Compound; System; Method; Remark; Result
Mo(C6H6)2/m-WO3(001) (clean surface); molecular adsorption, coverage 0.92 nm⁻²; HSE06-D3//r2SCAN+rVV10; "not checked against measurements; the program warned about an electronic state; the gap nearly closes, so it's sensitive to the cell and method"; adsorption energy (negative if bound) -2.10 eV
amorphous indium gallium zinc oxide with an atomic ratio of In:Ga:Zn = 3:1:1; O atom (neighbours Ga at 1.87 Å (which has 4 O), Zn at 1.92 Å (4 O), In at 2.10 Å (5 O), Zn at 2.31 Å (4 O)), quenched, defect-free, sample ID 3; r²SCAN; "not checked against measurements; a learned potential made the glass"; initial-state O 1s binding-energy shift (relative to its element's mean in the defect-free film) 0.50 eV
zinc-blende Si0.5Ge0.5; H_i-Vac_Si, an ordered alloy, charge 0, Cs symmetry, atom: the defect's H, with 1 Ge as neighbours; r²SCAN; a nearby empty level may soften the modes too much; "single-atom (Einstein) wavenumber (stiffest axis, with all other atoms held) 2036 cm-1; single-atom (Einstein) wavenumber (middle axis, with all other atoms held) 557 cm-1; single-atom (Einstein) wavenumber (softest axis, with all other atoms held) 526 cm-1"
OH⁻ attack on a Hf(OH)3-OHf(OH)3 cluster representing HfO2 with Hf–O bond rupture in aqueous medium; 3 extra explicit H2O, [etchant] = 1 M, hydrolysis pathway; ωB97M-V/SMD//B3LYP-D4; "this method missed its lab check; the metal has fewer neighbors than in many solids, so may react far more easily than its film; the metal may hold too few waters; ωB97M-V's barriers on metals are below measured ones; forms with a further bridge, which can be much lower, were left out"; "gas-phase electronic part of the Gibbs energy barrier at 25 °C 70.1 kJ/mol; continuum solvation part of the Gibbs energy barrier at 25 °C -18.9 kJ/mol; zero-point part of the Gibbs energy barrier at 25 °C 2.6 kJ/mol; thermal enthalpy part of the Gibbs energy barrier at 25 °C -2.9 kJ/mol; entropic (-TΔS) part of the Gibbs energy barrier at 25 °C 4.6 kJ/mol"
cubic Laves phase LaIr2; at the r2SCAN equilibrium geometry; PBEsol + Boltzmann transport with a constant mean free path; the same calculation in r2SCAN missed its lab check; ordinary weak-field Hall coefficient at 295 K (negative if electron-like) -2.89 ×10⁻¹⁰ m³/C
gas-phase dissociation CuCl(CNMe) → CuCl + CNMe; CNMe: methyl isocyanide; ωB97M-V//ωB97X-D3(BJ); not checked against measurements; bond dissociation energy at 0 K 2.12 eV
tetragonal BTO; Fe_Ba defect, growth conditions chosen to minimise the dopant's formation energy, chemical potentials of 0 eV (Fe) and -3.99 eV (Ba) referenced to the elements; r2SCAN with HSE06 band edges; "the perfect host is probably unstable at 0 K; not checked against measurements"; "formation energy with Fermi level at valence band top (charge +2) -2.04 eV; formation energy with Fermi level at valence band top (charge +1) -0.98 eV; formation energy with Fermi level at valence band top (charge 0) 1.23 eV; formation energy with Fermi level in mid gap 0.68 eV"
(2×2)-O/Ru(0001) (0.25 ML, hcp hollow); C atom (bonded to H, 2 C and Mg, and to Ru of the surface) of intact adsorbed MgCp2, adsorption density 0.99 nm⁻²; r2SCAN ΔSCF on r2SCAN+rVV10 geometries; "its lab check passed, but had no case like this; partly dissociated, with a bond stretched by over 18%"; core-level C 1s binding energy (from the Fermi level, calibrated to one measured line) 283.88 eV
gas-phase reaction TiCl(NH2)3 → TiCl(NH2)2 + NH2; -; ωB97M-V//PBE0-D3(BJ); not checked against measurements; "bond dissociation enthalpy at 298 K 336.1 kJ/mol; Gibbs energy of reaction at 298 K and 1 bar 285 kJ/mol; Gibbs energy of reaction at 500 K and 1 bar 251 kJ/mol; Gibbs energy of reaction at 700 K and 1 bar 218 kJ/mol"
amorphous In-Ga mixed oxide with a molar In-to-Ga ratio of 1:1; Ga atom (bonded to 5 O at 1.82 to 2.17 Å), quenched, defect-free, sample ID 2; r2SCAN with semicore states; "such values missed their lab check; a learned potential made the glass"; quadrupole coupling C_Q of ⁷¹Ga -13.9 MHz
Ti at the coincidence interface of Mo(110) with N-terminated wurtzite AlN(000-1); one solute atom per 0.84 nm², matched at 6:5 surface cells, rotated by 19.5°, AlN strained by 1.4% and -0.6%; r²SCAN; "this method missed its lab check; an idealized interface, with no sites tried inside the AlN"; "Rice-Wang change in the work of separation per solute atom (negative if embrittling) (solute on the Mo fracture surface) 0.53 eV; change in the work of separation per area (solute on the Mo fracture surface) 0.10 J/m²"
oxygen vacancy in amorphous indium–gallium–zinc oxide (In:Ga:Zn atomic ratio 2:3:1); 174-atom supercell, sample 4; HSE06 (relaxed in HSE06) + transition-state theory with r2SCAN prefactors; "a learned potential made the glass; not checked against measurements; corrected for the glass's own relaxation"; "activation energy of the defect's diffusivity (charge +2, 100 to 400 °C) 1.21 eV; log10 of the diffusivity's Arrhenius prefactor in cm²/s (charge +2, 100 to 400 °C) -0.7"
hexagonal Ni3Sn; J ⟂ [11-20] within the (0001) surface plane, single crystal, Fuchs-Sondheimer-type diffuse surfaces with p = 0; r2SCAN + a Boltzmann size-effect model; "not checked against measurements; its bulk resistivity comes from a calculation that missed its lab check"; "thin-film resistivity at 295 K (5 nm thick) 45.7 μΩ cm; thin-film resistivity at 295 K (10 nm thick) 31.9 μΩ cm; thin-film resistivity at 295 K (20 nm thick) 24.3 μΩ cm"
bare (110) face of molybdenum; "reaction Mo(NtBu)2(NMe2)2 → Mo(NtBu)(NMe2)2* + NtBu* (Mo(NtBu)2(NMe2)2 = bis(tert-butylimido)bis(dimethylamido)molybdenum) at a full inhibitor layer of acetic acid (bound by AcOH → C2H3O* + O* + ½ H2; 3.9 per nm²), 1.54 nm² periodic slab model"; r2SCAN+rVV10; "an unconfirmed saddle; the inhibitors move aside, over an unknown barrier"; "reacting Mo-N distance at the transition state (shorter of two) 2.43 Å; reacting Mo-N distance at the transition state (longer of two) 2.73 Å"
orthorhombic dicobalt phosphide; -; rev-vdW-DF2; "a lower electronic state may exist; only collinear orders in a small cell were searched"; "net magnetic moment per formula unit 0.22 μB; largest atomic moment 0.13 μB"
the reaction CHNH2* → NH2* + CH* on N-terminated ε-TaN(10-11); -; r2SCAN+rVV10//rev-vdW-DF2; not checked against measurements; reaction energy (each species adsorbed separately) -1.72 eV